| Compound | System | Functional | Remark | Result |
|---|---|---|---|---|
| reaction Al(CH3CH(CH2)CH3)2(Cp)* → Al(CH3CH(CH2)CH3)2* + (Cp)* on Al/Cu-terminated θ-CuAl2(101) | - | r2SCAN+rVV10//rev-vdW-DF2 | the same calculation in rev-vdW-DF2 missed its lab check; only an estimate, as no saddle converged | transition-state energy relative to the adsorbed reactant 0.38 eV; TS energy vs. gas-phase reactant -1.23 eV |
| reaction Zr(MeCp)2* → Zr(cyclo[C(CH3)CHCCHCH])(MeCp)* + H* on Al-terminated D023-ZrAl3(110) | - | r2SCAN+rVV10//rev-vdW-DF2 | the same calculation in rev-vdW-DF2 missed its lab check; the barrier may be too low, as DFT didn't follow the whole path | transition-state energy relative to the adsorbed reactant 0.79 eV |
| dissociation of adsorbed CH3OH into adsorbed CH3O and H on Mo(321) with 1.2 preadsorbed ethylbenzene molecules per nm² | 1.67 nm² cell, PhEt: ethylbenzene | RPBE//rev-vdW-DF2 | - | transition-state energy relative to the adsorbed reactant 0.31 eV; reverse barrier referenced to the products adsorbed separately 2.09 eV |
| surface reaction PFO_ads → PO_ads + F_ads on single-crystal Pt(111) | - | RPBE//rev-vdW-DF2 | - | transition-state energy relative to the adsorbed reactant 1.03 eV |
| the reaction O2* → 2 O* on Ru(10-15) precovered with 2.4 Me-amd per nm² | 1.69 nm² cell, Me-amd: N,N'-dimethylacetamidinate | optB88-vdW//rev-vdW-DF2 | the same calculation in rev-vdW-DF2 missed its lab check on clean surfaces' barriers; an adsorbed state may be short-lived; it may split as it lands | transition-state energy relative to the adsorbed reactant 0.00 eV |
| reaction Ir(CH2CHCHCH2)(Cp)* → Ir(Cp)* + CH2CHCHCH2* on Ir(111) precovered with 7.4 O per nm² | simulation cell of 1.61 nm² in the surface plane | rev-vdW-DF2 | this method missed its lab check on clean surfaces' barriers; DFT didn't follow the whole path | transition-state energy relative to the adsorbed reactant 0.91 eV; TS energy vs. gas-phase reactant -0.23 eV |
| the reaction CHCCHCHO* → CHCHCCH* + O* on Rh(100) | - | rev-vdW-DF2 | this method missed its lab check | transition-state energy relative to the adsorbed reactant 1.11 eV |
| dissociation of adsorbed Ti(CH3)Cl3 into Ti(CH2)Cl3* and H* on Al-terminated Al3Ti(110) | - | r2SCAN+rVV10//rev-vdW-DF2 | the same calculation in rev-vdW-DF2 missed its lab check | transition-state energy relative to the adsorbed reactant 1.34 eV; TS energy vs. gas-phase reactant -1.00 eV |
| elementary step CH3CCHCCH3* → CH3CCHCCH2* + H* at the Co/Si-terminated (110) surface of CoSi2 | - | optB88-vdW//rev-vdW-DF2 | the same calculation in rev-vdW-DF2 missed its lab check | transition-state energy relative to the adsorbed reactant 1.17 eV |
| Si3H8* → SiH3SiH2SiH2* + H* step on a NiSi(111) slab with Ni/Si termination and 1.9 acac per nm² already adsorbed | 1.54 nm² cell, acac: acetylacetonate | r2SCAN+rVV10//rev-vdW-DF2 | the same calculation in rev-vdW-DF2 missed its lab check on clean surfaces' barriers; an adsorbed state may be short-lived | transition-state energy relative to the adsorbed reactant 0.31 eV |
| dissociation of adsorbed Al(CH3)2F into Al(CH3)2* and F* on Al-terminated Ni2Al3(10-11) | - | optB88-vdW//rev-vdW-DF2 | the same calculation in rev-vdW-DF2 missed its lab check | transition-state energy relative to the adsorbed reactant 0.56 eV; TS energy vs. gas-phase reactant -1.26 eV |
| dissociation of adsorbed Rh(CH2CHCH2)(CO)2 into adsorbed Rh(CO)2 and CH2CHCH2 on the Al/Rh-terminated RhAl(110) surface bearing 5.9 CH3 per nm² | simulation cell of 1.01 nm² in the surface plane | rev-vdW-DF2 | this method missed its lab check on clean surfaces' barriers; the barrier may be too high, as the path starts above the reactants' lowest state; the layer rearranges into a higher form than its reference, and a lower one may exist; the saddle is mainly another motion than the bond's breaking | transition-state energy relative to the adsorbed reactant 1.85 eV; TS energy vs. gas-phase reactant -0.32 eV; TS energy shift, covered minus clean surface, gas-referenced 2.11 eV |
| dissociation of adsorbed Al(C2H5)F2 into Al(C2H5)F* and F* on Al-terminated NiAl(100) | - | r2SCAN+rVV10//rev-vdW-DF2 | the same calculation in rev-vdW-DF2 missed its lab check | transition-state energy relative to the adsorbed reactant 0.56 eV; TS energy vs. gas-phase reactant -2.38 eV |
| SiF3* dissociation to SiF2* + F* over Si-terminated HfSi(210) (lattice constants b < c < a) | - | optB88-vdW//rev-vdW-DF2 | the same calculation in rev-vdW-DF2 missed its lab check | transition-state energy relative to the adsorbed reactant 0.26 eV |
| surface step CHCHCCH* → CHCCH* + CH* on molybdenum/silicon-terminated tetragonal MoSi2(110) | - | r2SCAN+rVV10//rev-vdW-DF2 | the same calculation in rev-vdW-DF2 missed its lab check | transition-state energy relative to the adsorbed reactant 1.56 eV |
| elementary step SiH3N(CH3)2* → N(CH3)2* + SiH3* over the Si termination of NbSi2(10-12) in the presence of preadsorbed fluorine (16.3 atoms/nm²) | simulation cell of 1.53 nm² in the surface plane | optB88-vdW//rev-vdW-DF2 | the same calculation in rev-vdW-DF2 missed its lab check on clean surfaces' barriers; the surface itself rearranges; it may split as it lands; the layer has a lower arrangement that the search missed; a structure isn't fully relaxed; the layer rearranges into a higher form than its reference, and a lower one may exist; may include a further rebuilding of the surface; the barrier may be too low, as DFT didn't follow the whole path | transition-state energy relative to the adsorbed reactant 2.37 eV |
| dissociation of adsorbed SiHCH3 to adsorbed CH3 and SiH on Sc/Si-terminated ScSi(010) (c < a < b setting) | - | rev-vdW-DF2 | this method missed its lab check | transition-state energy relative to the adsorbed reactant 0.55 eV |
| ALD surface step Al(N(CH3)2)Cl2* → AlCl2* + N(CH3)2* on the Al/Ru-terminated RuAl(110) slab | - | RPBE//rev-vdW-DF2 | - | transition-state energy relative to the adsorbed reactant 0.62 eV; TS energy vs. gas-phase reactant -0.47 eV |
| WOCl4* → WOCl3* + Cl* on I-precovered, Si-terminated tetragonal WSi2(112) (5.6 I/nm²) | simulation cell of 1.24 nm² in the surface plane | optB88-vdW//rev-vdW-DF2 | the same calculation in rev-vdW-DF2 missed its lab check on clean surfaces' barriers; the surface itself rearranges; the layer rearranges into a higher form than its reference, and a lower one may exist; the layer has a lower arrangement that the search missed; the barrier may be too high, as the path starts above the reactants' lowest state; the saddle has no imaginary mode on a rigid slab; may include a further rebuilding of the surface | transition-state energy relative to the adsorbed reactant 0.85 eV |
| reaction H2* → 2 H* on Si-terminated C54-TiSi2(111) precovered with 17.6 H per nm² | simulation cell of 1.36 nm² in the surface plane | RPBE//rev-vdW-DF2 | the surface itself rearranges; the layer has a lower arrangement that the search missed; the barrier may be too high, as the path starts above the reactants' lowest state; the layer rearranges into a higher form than its reference, and a lower one may exist; the search may have missed a lower arrangement of the layer; may include a further rebuilding of the surface; DFT didn't follow the whole path | transition-state energy relative to the adsorbed reactant 0.69 eV; reverse barrier referenced to the products adsorbed separately 0.84 eV |
| the reaction AlCl3* → AlCl2* + Cl* on Al/Co-terminated CoAl(110) precovered with 6.6 CO per nm² | 0.91 nm² cell | rev-vdW-DF2 | this method missed its lab check on clean surfaces' barriers; the layer rearranges into a higher form than its reference, and a lower one may exist; the saddle has no imaginary mode on a rigid slab | transition-state energy relative to the adsorbed reactant 1.13 eV |
| the reaction Co(Me-amd)2* → Co(CH3NC(CH3)NCH2)(Me-amd)* + H* on Co/Si-terminated CoSi(100) precovered with 3.8 I per nm² | 1.56 nm² cell, Me-amd: N,N'-dimethylacetamidinate | RPBE//rev-vdW-DF2 | the barrier may be far too high, as the path may not begin at the reactant's lowest pose; the search may have missed a lower arrangement of the layer | transition-state energy relative to the adsorbed reactant 2.20 eV |
| Hf(NH2)(HF)F* dissociation into Hf(NH2)F* and HF* on the Hf/N-terminated HfN(100) surface | - | optB88-vdW//rev-vdW-DF2 | the same calculation in rev-vdW-DF2 missed its lab check; freeing the products takes more than this barrier; a reactant or product has no intact minimum | transition-state energy relative to the adsorbed reactant 0.24 eV |
| surface reaction WO(C6H6)_ads → W(C6H6)_ads + O_ads on single-crystal W(110) | - | RPBE//rev-vdW-DF2 | an adsorbate's ring lies on the surface, and has nearly left its metal; the barrier may be far too high, as the path may not begin at the reactant's lowest pose | transition-state energy relative to the adsorbed reactant 1.22 eV |